First-principles data

Formula  Space group  Functional  Remark  Formation energy from the elements [eV atom⁻¹]
monoclinic K2MgZrS4  #10  PBEsol  -  -1.50
tetragonal Hf4CuAg3Ge8  #121  GAM  doubtful: it includes the strain energy of another functional's geometry  -0.20